First-principles data

r2SCAN+SOC gives RaWF6(11-20) [R-3m, No. 166] (3.8 Å thick layer) a CBM depth below vacuum of 3.3 eV.